Simulation summary

monoclinic HfO2(-111) hydroxylated to 2.3 bridged and 2.3 terminal OH groups/nm², F atom (bonded to C, and to Hf of the surface) of intact adsorbed hexafluoroacetylacetone (enol), adsorbate coverage of 0.76 per nm²; r2SCAN ΔSCF on r2SCAN+rVV10 geometries (remark: not checked against measurements; at best metastable, as a reacted form is lower; a bond of the surface opens); core-level F 1s binding-energy shift (relative to F bonded to C in gaseous Hhfac, 1.35 Å from its heavy neighbour): -1.38 eV; initial-state part of the F 1s shift (relative to F bonded to C in gaseous Hhfac, 1.35 Å from its heavy neighbour): 0.26 eV; final-state (screening) part of the F 1s shift (relative to F bonded to C in gaseous Hhfac, 1.35 Å from its heavy neighbour): -1.64 eV
alpha-aluminum oxide, F-F pair (F(O)–F(O)), charge -2, atom: F with 3 Al at 1.78 to 2.16 Å, 1 F at 2.13 Å and 1 O at 2.27 Å, part of the defect; r2SCAN ΔSCF (remark: such values missed their lab check, which had only other elements); core-level F 1s binding-energy shift (relative to F on O's site at charge +1): -3.51 eV; initial-state part of the F 1s shift (relative to F on O's site at charge +1): -3.32 eV; final-state (screening) part of the F 1s shift (relative to F on O's site at charge +1): -0.19 eV
(101) surface of α-cristobalite SiO2 with a single-silanol density of 4.9 nm⁻², F atom (bonded to Ti; accepting an H bond from O; one of 4 alike) of intact adsorbed TiF4, adsorbate coverage of 0.61 per nm²; PBEsol ΔSCF on r2SCAN+rVV10 geometries (remark: not checked against measurements); core-level F 1s binding-energy shift (relative to F bonded to Ti in gaseous TiF4): -1.91 eV
bare Mo(110) slab, F atom (bonded to C; F-C 1.34 Å; one of 3 alike) of intact adsorbed hexafluoroacetylacetone (enol), adsorbate coverage of 0.89 per nm²; PBEsol ΔSCF on r2SCAN+rVV10 geometries (remark: not checked against measurements); core-level F 1s binding-energy shift (relative to F bonded to C in gaseous Hhfac, 1.35 Å from its heavy neighbour, after adding the adsorbate-free surface's work function): -2.03 eV
bare Ru(0001) slab, F atom (bonded to 3 Ru of the surface; one of 2 alike) of reacted XeF2 (split into Xe (on Ru) and 2 × F (on Ru)), adsorbate coverage of 0.99 per nm²; r2SCAN ΔSCF on r2SCAN+rVV10 geometries (remark: not checked against measurements; other products may be lower); core-level F 1s binding-energy shift (relative to F bonded to Xe in gaseous XeF2, after adding the adsorbate-free surface's work function): -3.14 eV; initial-state part of the F 1s shift (relative to F bonded to Xe in gaseous XeF2, after adding the adsorbate-free surface's work function): 0.12 eV; final-state (screening) part of the F 1s shift (relative to F bonded to Xe in gaseous XeF2, after adding the adsorbate-free surface's work function): -3.26 eV
bare Rh(111) slab, F atom (bonded to W; one of 3 alike) of intact adsorbed WF6, adsorbate coverage of 1.01 per nm²; PBEsol ΔSCF on r2SCAN+rVV10 geometries (remark: not checked against measurements); core-level F 1s binding-energy shift (relative to F bonded to W in gaseous WF6, after adding the adsorbate-free surface's work function): -4.36 eV
clean Si(100)-p(2×2) with buckled dimers, F atom (in F3S; bonded to S; F-S 1.61 Å) of reacted SF6 (split into F3S (on Si) and 3 × F (on Si)), adsorbate coverage of 0.85 per nm²; PBEsol ΔSCF on r2SCAN+rVV10 geometries (remark: not checked against measurements; other products may be lower; less sure, as electrons probably drifted into a level that the hole pulls down); core-level F 1s binding-energy shift (relative to F bonded to S in gaseous SF6): -3.65 eV
amorphous InGaZnO4 with 6.9 OH per nm², F atom (bonded to B; one of 2 alike) of intact adsorbed BF3, coverage 0.86 per nm²; r2SCAN ΔSCF on r2SCAN+rVV10 geometries (remark: not checked against measurements; one small patch, and a learned potential made the glass; the surface is metastable, as it has a lower form; partly dissociated, with a bond stretched by over 18%; a bond of the surface opens); core-level F 1s binding-energy shift (relative to F bonded to B in gaseous BF3): -4.01 eV; initial-state part of the F 1s shift (relative to F bonded to B in gaseous BF3): -2.41 eV; final-state (screening) part of the F 1s shift (relative to F bonded to B in gaseous BF3): -1.60 eV
pristine InP (110) facet, F atom (bonded to P of the surface) of reacted XeF2 (split into Xe (with no bond to the surface), F (on P) and F (on In)), adsorbate coverage of 0.68 per nm²; r2SCAN ΔSCF on r2SCAN+rVV10 geometries (remark: not checked against measurements; other products may be lower); core-level F 1s binding-energy shift (relative to F bonded to Xe in gaseous XeF2): -0.54 eV; initial-state part of the F 1s shift (relative to F bonded to Xe in gaseous XeF2): 1.07 eV; final-state (screening) part of the F 1s shift (relative to F bonded to Xe in gaseous XeF2): -1.61 eV
bare Cu(111), F atom (bonded to 2 Cu of the surface; one of 3 alike) of reacted SF6 (split into F3S (with no bond to the surface) and 3 × F (on Cu)), coverage 1.14 per nm²; PBEsol ΔSCF on r2SCAN+rVV10 geometries (remark: not checked against measurements; other products may be lower); core-level F 1s binding-energy shift (relative to F bonded to S in gaseous SF6, after adding the adsorbate-free surface's work function): -6.62 eV
clean monoclinic ZrO2(-111) slab, F atom (in F5W; bonded to W; 1.3 Å above the adsorbate-free surface's top heavy atom) of reacted WF6 (split into F5W (on O and Zr) and F (on Zr)), adsorbate coverage of 0.75 per nm²; HSE06 ΔSCF on r2SCAN+rVV10 geometries (remark: not checked against measurements; other products may be lower); core-level F 1s binding-energy shift (relative to F bonded to W in gaseous WF6): -2.89 eV
β-Si3N4(0001) (6.0 NH2/nm², 6.0 NH/nm²), F atom (bonded to Hf; one of 2 alike) of intact adsorbed HfF4, adsorbate coverage of 0.67 per nm²; HSE06 ΔSCF on r2SCAN+rVV10 geometries (remark: not checked against measurements); core-level F 1s binding-energy shift (relative to F bonded to Hf in gaseous HfF4): -3.01 eV